DFT results

HSE06+D3(BJ) run on C10H4Br2N4S4 (P2_1/c), at 4 GPa finished: theoretical band gap = 1.88 eV